First-principles data

VTaN₂ (space group Imm2), (100)-oriented surface, 7.2 Å film by PBEsol (remark: doubtful: it includes the strain energy of another functional's geometry) → specific surface energy 3.56 J/m2
Ti₂ZrHfN₄ (space group I4/mmm), (100)-oriented surface, 8.8 Å film by PBEsol → calculated bandgap 0.00 eV
Al3InPAs2Sb (space group Amm2) by PBEsol → density of states within about 0.4 eV of the Fermi energy 0.371 states/eV per atom, mixing energy relative to In₄PAs₂Sb and Al₄PAs₂Sb in the Cmmm structure 16.47 meV/atom
GaIn₂Al₂P₃As₂ (space group Pm) by PBEsol → average distance from In to its 4 nearest neighbors 2.554 Å, average distance from Al to its 4 nearest neighbors 2.411 Å
ordered Hf₀.₅Ti₀.₅O₂ (space group P2/c), (001)-oriented surface, 10.1 Å film by HSEsol → calculated minimum vertical band gap 3.708 eV
Sc3In2N5 (space group I4/mmm) by SevenNet-l3i5 (machine-learned potential) → second-order elastic constant C44 108.9 GPa, Voigt-Reuss-Hill Poisson ratio ν_VRH 0.262, aggregate compressional wave velocity V_P 7.510 km/s, polycrystalline shear wave velocity 4.267 km/s, Debye temperature from elastic wave velocities 614.1 K
LiInBr2I2 (space group P2/m), Ge substituting for In, 1 in 4 by PBE+D3(BJ) → substitutional energy 1.39 eV
MoVC₂ (space group R3̄m), (101̄0)-oriented surface, 5.2 Å film by PBEsol → average nearest-neighbor distance ⟨d_NN⟩ 1.942 Å, separation of the film's two opposite outermost atomic planes 4.241 Å, minimum interatomic distance 1.857 Å
ZnCdMgTe₃ (space group P3m1), antimony dopant on a tellurium site (next to 4 Cd), 1 in 18 by r2SCAN (remark: doubtful: the moment doesn't fit the electron count, so bands are partly filled on this k-mesh) → net spin magnetization integrated over the cell 0.556 μ_B, maximum site-projected spin moment 0.104 μ_B
alpha-SnO (space group P4/nmm), atomically thin sheet, 3 layers by PBE+D3(BJ) → IP 4.31 eV [measured: SnO (P4/nmm): ionisation energy = 4.65 eV (film, p-type, measured in air, photoelectron spectroscopy in air)]
rhombohedral BiAlO3 (space group R3c), (11-20) surface, 10.8 Å film by PBE+D3(BJ) (remark: doubtful: it includes the strain energy of another functional's geometry) → specific surface energy 1.55 J/m2
AgMg (space group P3m1) by PBEsol (remark: doubtful) → density of states within about 0.4 eV of the Fermi energy 0.284 states/eV per atom
Nb₂LiNaO₆ (space group R3) by PBEsol → volume per atom 11.3 Å3/atom
ordered Sc₀.₅Ga₀.₅N (space group R3̄m), (112̄0)-oriented surface, 9.3 Å film by PET-OMAD-S (machine-learned potential) → specific surface energy 2.19 J/m2
galena (PbS), (001)-oriented surface, 17.7 Å film by MACE-MPA-0 (machine-learned potential) → specific surface energy 0.16 J/m2
Sc₃BiSe₂Te₃S, neutral tellurium vacancy defect (next to 3 Sc) in a sheet, 20-atom cell, from the pure elements by SevenNet-0 (machine-learned potential) → ΔE_f 1.73 eV